DFT results

With DFT (r2SCAN), we obtain for La₃O₃Sb in No. 12 an average on-site IFC (La) of 154 N/m, an average on-site IFC (Sb) of 77 N/m and an average on-site IFC (O) of 105 N/m. Calculations on NaH₂AsO₄·H₂O in No. 11 with r2SCAN+rVV10 yield an average on-site IFC (Na) of 55 N/m, an average on-site IFC (H) of 230 N/m, an average on-site IFC (As) of 818 N/m and an average on-site IFC (O) of 376 N/m. With r2SCAN+U, we obtain for CoCuO₄Pd in No. 74 an average on-site IFC (Cu) of 89 N/m, an average on-site IFC (Co) of 457 N/m, an average on-site IFC (Pd) of 555 N/m and an average on-site IFC (O) of 241 N/m. With DFT (r2SCAN), we obtain for O₆Rh₂U in No. 136 an average on-site IFC (Rh) of 454 N/m, an average on-site IFC (U) of 530 N/m and an average on-site IFC (O) of 220 N/m. Calculations on Fr2CaH4 in I4/mmm with DFT (r2SCAN) yield an average on-site IFC (Fr) of 27 N/m, an average on-site IFC (Ca) of 89 N/m and an average on-site IFC (H) of 30 N/m. With r2SCAN+rVV10, we obtain for BiISe in No. 62 an average on-site IFC (Bi) of 94 N/m, an average on-site IFC (Se) of 105 N/m and an average on-site IFC (I) of 40 N/m. Calculations on CdO in No. 140 with DFT (r2SCAN) yield an average on-site IFC (Cd) of 144 N/m and an average on-site IFC (O) of 127 N/m. With r2SCAN+rVV10, we obtain for GeIn₄Sb₂Te in No. 121 an average on-site IFC (In) of 109 N/m, an average on-site IFC (Ge) of 150 N/m, an average on-site IFC (Sb) of 132 N/m and an average on-site IFC (Te) of 87 N/m.